Calculated properties

Formula & Case & Method & Result \\
\hline
antipolar Pbca phase of Hf0.5Zr0.5O2 with 12.5% cation-site Al and 6.25% anion-site F substitution & unstressed, disorder represented by a single Hf14Zr14Al4O60F4 quasirandom cell & r2SCAN+rVV10 & mean atomic charge of Al from Bader analysis 2.60 e; mean atomic charge of Hf from Bader analysis 2.73 e; mean atomic charge of Zr from Bader analysis 2.70 e; mean atomic charge of O from Bader analysis -1.38 e; mean atomic charge of F from Bader analysis -0.84 e \\
Gd-doped zinc-blende Al0.75Sc0.25N (8.33% of cations replaced) & unstressed, disorder represented by a single Al32Sc12Gd4N48 quasirandom cell & r2SCAN+rVV10 & mean atomic charge of Al from Bader analysis 2.48 e; mean atomic charge of Sc from Bader analysis 1.86 e; mean atomic charge of Gd from Bader analysis 1.84 e; mean atomic charge of N from Bader analysis -2.27 e \\
layered hexagonal phase of AlN containing zinc at 16.7% and hafnium at 16.7% of the cation sites, constrained to stay flat & unstressed, disorder represented by a single Al32Zn8Hf8N48 quasirandom cell & r2SCAN+rVV10 & mean atomic charge of Al from Bader analysis 2.52 e; mean atomic charge of Zn from Bader analysis 1.13 e; mean atomic charge of Hf from Bader analysis 2.35 e; mean atomic charge of N from Bader analysis -2.26 e \\
Mg and Ti co-doped wurtzite Al0.67Sc0.33N (4.17% and 4.17% of cation sites, respectively) & unstressed, disorder represented by a single Al28Sc16Ti2Mg2N48 quasirandom cell & r2SCAN+rVV10 & mean atomic charge of Al from Bader analysis 2.49 e; mean atomic charge of Sc from Bader analysis 1.88 e; mean atomic charge of Ti from Bader analysis 2.03 e; mean atomic charge of Mg from Bader analysis 1.69 e; mean atomic charge of N from Bader analysis -2.24 e \\
zinc blende AlN with Zn on 8.33% of the cation sites and Si on 8.33% of the cation sites & stress-free, one quasi-random Al40Zn4Si4N48 cell & r2SCAN+rVV10 & mean atomic charge of Al from Bader analysis 2.49 e; mean atomic charge of Si from Bader analysis 3.14 e; mean atomic charge of Zn from Bader analysis 1.08 e; mean atomic charge of N from Bader analysis -2.43 e \\
Mg-doped zincblende Al0.67Sc0.33N (6.25% cation substitution) with charge-compensating vacancies on 2.08% of the N sites & unstressed, disorder represented by a single Al29Sc16Mg3N47 quasirandom cell & r2SCAN+rVV10 & mean atomic charge of Al from Bader analysis 2.47 e; mean atomic charge of Sc from Bader analysis 1.86 e; mean atomic charge of Mg from Bader analysis 1.67 e; mean atomic charge of N from Bader analysis -2.27 e \\
AlN in the NaCl (B1) structure containing 8.33% gallium on the metal sites & unstressed, disorder represented by a single Al44Ga4N48 quasirandom cell & r2SCAN+rVV10 & mean atomic charge of Al from Bader analysis 2.54 e; mean atomic charge of Ga from Bader analysis 1.80 e; mean atomic charge of N from Bader analysis -2.48 e \\
wurtzite AlN with Mg on 12.5% of the cation sites and W on 4.17% of the cation sites & stress-free, one quasi-random Al40Mg6W2N48 cell & r2SCAN+rVV10 & mean atomic charge of Al from Bader analysis 2.50 e; mean atomic charge of Mg from Bader analysis 1.69 e; mean atomic charge of W from Bader analysis 2.51 e; mean atomic charge of N from Bader analysis -2.40 e \\